ωB97M-V/C-PCM//B3LYP-D4 gives aqueous-phase scission of the tungsten–oxygen bond in WO2(OH)-OWO2OH (a molecular model for WO3) by the H2PO4⁻ ion (3 further explicit waters, etchant at 1 mol/L, a path on which the metal first binds the new group) (remark: this method missed its lab check; the metal has fewer neighbors than in many solids, so may react far more easily than its film; the metal may hold too few waters; ωB97M-V's barriers on metals are below measured ones; forms with a further bridge, which can be much lower, were left out) a Gibbs energy barrier at 25 °C (largest rise from the reactants or any minimum reached first) of 57.7 kJ/mol and a log10 of the Eyring rate per bond in s⁻¹ (25 °C, 1 mol/L of etchant) of 2.7.

r2SCAN+rVV10 gives a gain peak (mostly the O-H stretch of hydrogen-bonded OH bonded to Si) in the infrared difference spectrum (after less before, reacting groups only, field normal to the surface, 20 cm-1 line width) of the step Hf-O-H* + HfCl4 → Hf-O-HfCl3* + HCl (earlier: HfCl4 binds at O-H and loses Cl as HCl, then H2O replaces the grafted group's Cl with OH, releasing HCl (three times)) on α-cristobalite SiO2(101) surface with 4.9 single silanol groups per nm² (1.6 nm² cell) (remark: such values missed their lab check in r2SCAN+rVV10; the product may have lower forms) a harmonic wavenumber of 3550 cm-1.

LAK on r2SCAN geometries gives a Ga atom (neighbours O at 1.83, 1.87, 1.89 and 1.90 Å; nearest metal Zn at 2.94 Å; 4.63 Å from the defect) at an O vacancy (charge +1; the missing O was bonded to 1 In, 1 Ga and 2 Zn; nearest metals Ga at 1.8 Å, In at 2.1 Å, Zn at 2.3 Å, Zn at 2.5 Å and In at 3.6 Å) in InGaZnO4 (amorphous, quench rate = 270 K/ps) (remark: not checked against measurements; a learned potential made the glass; the isotropic part lacks core polarization; this form is never the stable one in HSE06) an isotropic ⁶⁹Ga hyperfine coupling of 62.2 MHz, a principal ⁶⁹Ga hyperfine value (smallest in size) of 58.3 MHz, a principal ⁶⁹Ga hyperfine value (middle in size) of 58.5 MHz and a principal ⁶⁹Ga hyperfine value (largest in size) of 69.7 MHz.

DFT (r2SCAN) predicts that a sodium-on-lead substitution (Na_Pb) in rhombohedral Pb2ZrTiO6 (PZT 50/50) (#160) (on the 3a site with 9 O neighbours at a mean 2.77 Å) (remark: this charge state isn't settled) has a distance from the Na atom to its nearest neighbour, O (charge +3) of 2.49 Å and a displacement of the Na atom from the lattice site (charge +3) of 0.12 Å.

DFT (r2SCAN) gives Al,Ta co-doped antipolar orthorhombic Pbca Hf0.5Zr0.5O2 with 3.12% Al and 3.12% Ta on the cation sites (stress-free, one quasi-random Hf15Zr15AlTaO64 cell) (remark: not checked against measurements) an energy relative to the polar Pca21 phase of -5.6 meV per formula unit.

r2SCAN+rVV10 gives polar orthorhombic (Pca21) ZrO2 with Ce on 6.25% of the cation sites ((111) film at +2% biaxial strain, one quasi-random Zr30Ce2O64 cell) a volume per cation site of 35.18 Å³, a mean polar displacement of the anions from their fluorite sites of 0.254 Å and a mean in-plane stress (positive if tensile) of 6.3 GPa.

r2SCAN+rVV10 predicts that the reaction C5H15N2Si* + H* → CH4 + C4H12N2Si* at a full inhibitor layer of tris(dimethylamino)(methyl)silane (bound by SiMe(NMe2)3 + H* → SiC5H15N2* + C2H7N; 1.8 per nm²) on amorphous Al2O3 surface bearing 7.2 OH groups per nm² (1.11 nm² cell) (remark: one patch of a glass that a learned potential made; the slab has a lower form) has a Bader charge of the reacting O atom at the transition state of -1.62 e, a Bader charge of the reacting H atom at the transition state of 0.36 e, a Bader charge of the reacting Si atom at the transition state of 3.17 e and a Bader charge of the reacting C atom at the transition state of -0.63 e.

ωB97X-D3(BJ) gives gaseous In(SH)2⁺ (singlet, cation of: bis(sulfanyl)indium) a zero-point energy of 0.503 eV, a lowest harmonic wavenumber of 90 cm-1 and a highest harmonic wavenumber of 2712 cm-1.

ωB97X-D3(BJ) gives the gas-phase reaction RuCp2 + SiH(NH2)3 → RuHCp + Si(NH2)3(cyclo[CHCHCHCHCH]) (second reactant: a molecular model of a hydride on nitride; surface modeled: silicon nitride) a Ru-C distance (reacting bond in the first reactant) of 2.17 Å, a Ru-C Mayer bond order (reacting bond in the first reactant) of 2.44, a Hirshfeld charge on the Ru in the first reactant of 0.30 e, a Si-H distance (reacting bond in the second reactant) of 1.49 Å, a Si-H Mayer bond order (reacting bond in the second reactant) of 0.95 and a Hirshfeld charge on the Si in the second reactant of 0.42 e.

DFT (PBEsol) predicts that a free-standing [0001] nanowire (d = 0.58 nm) of hexagonal Co (cobalt) (#194) (10 atoms per repeat, 300 K, current along the wire) (remark: not checked against measurements; a lower magnetic state may have been missed) has a ballistic conductance of 5.41 G₀, a ballistic conductance per cross-sectional area of 1.61 ×10¹⁵ S/m², a ratio to the bulk's ballistic conductance per area of 1.16, a ratio to the bulk's conductivity (at the same constant relaxation time) of 1.26 and a share of the ballistic conductance in the majority spin channel of 46 %.

HSE06 on r2SCAN geometries gives a Ga atom (bonded to 4 O; 2.41 Å from the defect) at interstitial H (charge -1; as H on metal; nearest metals Zn at 1.7 Å, Zn at 1.9 Å, Ga at 2.4 Å, Ga at 3.2 Å and Zn at 3.3 Å) in amorphous oxide of Ga and Zn in the atomic ratio 1:1 (remark: such values missed their lab check; a learned potential made the glass; usually not the lowest form at this charge) a quadrupole coupling C_Q of ⁷¹Ga of -17.0 MHz.

DFT (PBEsol) gives a foreign Si atom on the (111) crystal face of cubic Cu (copper) (#225) (unreconstructed, with the B step (close-packed, with a triangular microfacet), on the vicinal (332) surface with terraces 11.7 Å wide, one Si per 7.6 Å of step, with Si as an adatom on the terrace, in an hcp hollow) a height above the unrelaxed terrace of 1.66 Å and a shortest Si-Cu distance of 2.26 Å.